Computed values

trigonal ordered Mg0.5Zn0.5S [#156], under biaxial strain of +2.4% in the (0001) plane, other dimensions fixed | PBEsol | calculated smallest valence-to-conduction band gap at the same k-point 2.156 eV
Na2TlInBr4 [P2/m], -1.5% uniaxial strain along [100] | N12-SX | calculated smallest valence-to-conduction band gap at the same k-point 3.557 eV
trigonal PbZnSSe [#156] | r²SCANh | calculated smallest valence-to-conduction band gap at the same k-point 2.181 eV
monoclinic ordered Mg0.5Zn0.5S0.25Te0.5Se0.25 [#6], lattice parameters set to Cd2Zn2STe2Se values | r2SCAN | calculated smallest valence-to-conduction band gap at the same k-point 1.381 eV
LaYMo2N6 [Pm], +2.4% uniaxial strain along [001], other dimensions held | M06-HF | calculated smallest valence-to-conduction band gap at the same k-point 7.829 eV
rhombohedral ordered PbZnSe1.5Te0.5 [#160] | PBEsol | calculated smallest valence-to-conduction band gap at the same k-point 1.089 eV
orthorhombic MgZn2Te3 [#20], lattice parameters set to CdZn2Te3 values | DD-RSH-CAM | calculated smallest valence-to-conduction band gap at the same k-point 2.751 eV
hexagonal Mg3BN3 [#194], under biaxial strain of -0.75% in the (0001) plane | r²SCANh | calculated smallest valence-to-conduction band gap at the same k-point 2.603 eV | E(ε) − E(0) 1.022 meV/atom | half-trace of the in-plane stress tensor (compression negative) -1.796 GPa